DFT results

crystal & case & theory & remark & result \\
\hline
a-InGaO (In:Ga = 1:2) & In atom (bonded to 5 O at 2.09 to 2.21 Å), sample 2, generated by quenching, no defect introduced & r2SCAN & such values missed their lab check, which had only other elements; a learned potential made the glass & ¹¹⁵In quadrupolar coupling constant C_Q 125 MHz; quadrupole asymmetry parameter η 0.59 \\
amorphous In-Ga-Zn oxide (In:Ga:Zn = 1:4:1) & O atom (bonded to 1 In and 3 Ga at 1.87 to 2.34 Å), defect-free, quenched sample 1 & r2SCAN & such values missed their lab check; a learned potential made the glass & ¹⁷O quadrupole coupling C_Q (eQV_zz/h) 3.58 MHz; quadrupole asymmetry parameter η 0.84 \\
decomposition of surface-bound Ta(CH₃) to Ta* and CH₃* on Si-terminated TaSi₂ (101̄2) & - & harmonic transition-state theory on RPBE//rev-vdW-DF2 & an earlier saddle may be higher; no saddle, and the path may rise further & log₁₀ of the forward rate constant k_f (s⁻¹) at 200 °C 4.1; log₁₀ of the forward rate constant k_f (s⁻¹) at 300 °C 5.5; log₁₀ of the forward rate constant k_f (s⁻¹) at 400 °C 6.4; log10(k_rev/s⁻¹) at 300 °C, per site at unit coverages 13.1 \\
reactant complex of the gas-phase ligand exchange MoH2Cp2 + AlH3 → MoH3Cp + AlH2Cp & spin multiplicity 1 & ωB97X-D3(BJ) & - & S_rel (298 K, 1 bar, separated reactants as zero) -141.7 J/(mol K); length of the extra molybdenum-aluminum bond connecting the two reaction partners 2.93 Å; Mo–Al Mayer BO (additional inter-reactant bond) 0.39; length of the extra hydrogen-aluminum bond connecting the two reaction partners 1.92 Å; H–Al Mayer BO (additional inter-reactant bond) 0.21; total Hirshfeld charge of the reactant 1 fragment 0.40 e \\
Si–N bond cleavage in Si(NH₂)₂(OH)-NHSiH₃ (a silicon nitride cluster model) by OH⁻ with N(CH₃)₄⁺ in aqueous solution & 3 additional explicit water molecules, 1 M preassociated etchant, associative pathway & ωB97M-V/SMD//B3LYP-D4 & this method missed its lab check & free energy of the product complex with respect to the isolated reactants at 25 °C -29.9 kJ mol⁻¹ \\
a-SiOCN (11 at.% H, Si₄₀O₄₀N₁₈C₁₀H₁₄ supercell) & reaction Si-N + HCl → Si-Cl + H-N of one molecule with one Si-N bond, one typical site, r(Si–N) = 1.72 Å, CN of attacked Si = 2 O + 2 N, CN of leaving N = 3 Si, θ(Si–N–Si) = 122°, 127° from the reacting bond & r2SCAN+rVV10 & barely checked against measurements; the glass is a bond-switching model; probably about 0.2 eV too low, to judge by coupled cluster on molecules; the attacked bond doesn't fully break & relative TS energy ΔE_TS (w.r.t. the gas-phase reactant and guest-free glass) 1.40 eV; activation barrier ΔE‡ referenced to the molecule's most stable precursor state at the bond 0.90 eV \\
amorphous Ga-Zn oxide (Ga:Zn = 2:1) & Ga atom (with a share of the trapped electrons; neighbours O at 1.91, 1.92 and 1.94 Å; nearest metal Ga at 2.40 Å; 2.02 Å from the defect) at an O vacancy holding one H (charge -1; as H on metal; the missing O was bonded to 2 Ga and 1 Zn; nearest metals Ga at 1.3 Å, Ga at 2.0 Å, Zn at 2.1 Å, Ga at 3.1 Å and Ga at 3.3 Å) & LAK on r2SCAN geometries & such values missed their lab check; a learned potential made the glass; metals trap two of the electrons, and in HSE06 such forms are almost never as stable as charge +1 & ⁷¹Ga C_Q -19.4 MHz; quadrupole asymmetry parameter η 0.54 \\
amorphous HfO2 with 6.7 OH per nm² & bis(ethylcyclopentadienyl)ruthenium adsorbed on a full inhibitor layer of aniline (bound by aniline + OH* → C6H6N* + H2O; 4.2 per nm²), 1.19 nm² cell, gas at 10 Pa & transition-state theory on rev-vdW-DF2//r2SCAN+rVV10 & not checked against measurements; one patch of a glass that a learned potential made; with estimated vibrations & log10 of the equilibrium site occupancy (fraction of sites) by the intact molecule at 250 °C, neglecting reactions -8.6 \\
initially bare Si(100), with buckled dimers (p(2×2)), after adsorbing 5.1 HF per nm² & removal of one surface atom as SiF2(g), 1.18 nm² cell & RPBE//r2SCAN+rVV10 & not checked against measurements; a rebuilt layer, which a real surface needn't reach; an upper bound & removal energy at the easiest site found, with any ligands taken from the surface 1.98 eV \\
scission of CH₃CH₂CH₃* into CH₃CH₂CH₂* and H* on the (100) face of the δ phase of Ni₂Si terminated by Ni (axes b < a < c) & - & optB88-vdW//rev-vdW-DF2 & not checked against measurements & reaction energy relative to isolated adsorbed species, without coadsorbate interactions 0.47 eV \\
an isolated pair of neutral Xe and Hf atoms & lowest electronic state found, classical scattering by the repulsive part of the potential, by centre-of-mass energy & scalar-relativistic Hartree-Fock & not checked against measurements & diffusion cross section at 100 eV 6.19 Å²; diffusion cross section at 300 eV 3.83 Å²; diffusion cross section at 1000 eV 2.12 Å²; diffusion cross section at 3000 eV 1.19 Å² \\
wurtzite AlN co-doped with Ca (8.33% of cation sites) and Si (8.33% of cation sites) & (0001) thin film, in-plane biaxial strain 0%, one Al₄₀Ca₄Si₄N₄₈ quasirandom supercell, homogeneous ferroelectric switching along the path through the planar h-BN-like configuration & LDA & not checked against measurements & energy barrier to polarisation reversal, ΔE_b 426.0 meV per formula unit; energy of the switched state relative to the initial state, with the dopant sites unchanged 1.9 meV per formula unit; half the switched polarization along c 133.8 μC cm⁻² \\
clean ruthenium (0001) surface & inhibitor layer of butanethiol (bound by BuSH → C4H9S* + ½ H2), lateral cell area: 1.57 nm² & rev-vdW-DF2//r2SCAN+rVV10 & r2SCAN+rVV10 missed its lab check on layers' densities and losses & areal density at saturation (limit: no sites left, or further molecules bound more than 2.0 eV less strongly than the first) 5.7 molecules per nm² \\
O_i in a-InGaZnO₄ & at a site where it rests at charge 0 as a peroxide ion, with O bonded to Ga at 1.94 Å, Ga at 2.32 Å, and O bonded to Ga at 1.89 Å, Zn at 2.27 Å, Zn at 2.36 Å, Fermi level at the conduction band minimum, against ½O2 & DD-PBE0 & a learned potential made the glass; not checked against measurements, and a related check on crystals missed; a single hole may be bound too weakly; one site in one model & ΔE_f (charge -1) 0.19 eV \\
Rh(111) substrate with a pseudomorphic Nb coating & - & rev-vdW-DF2 & the same calculation in r2SCAN+rVV10 missed its lab check on wetting & incremental formation energy per atom of layer 1 vs. unstrained bulk metal (negative values indicate wetting) 0.07 eV; differential formation energy per atom of monolayer 2 (reference: unstrained bulk metal) 0.23 eV; differential formation energy per atom of monolayer 3 (reference: unstrained bulk metal) 0.44 eV; energy per unit area to cover the bare substrate with one monolayer taken from the bulk metal 0.18 J/m^2; subsurface burial energy of the first monolayer, per atom (negative if burial is favored) -0.83 eV \\
0.25 ML O(fcc)/Ir(111)-(2×2) & C atom (in CO; bonded to O, and to Ir of the surface; one of 2 alike) of reacted W(CO)6 (split into C4O4W (on Ir and O) and 2 × CO (on Ir)), adsorbed at an areal density of 0.98/nm² & r2SCAN on r2SCAN+rVV10 geometries & other products may be lower & Bader atomic charge q(C) in the electronic ground state 1.04 e; final-state partial charge on C from Bader analysis, including the charge of the core hole 0.33 e; Bader electron gain ΔN of the adsorbate in response to core ionization (overestimates the transferred charge) 1.12 \\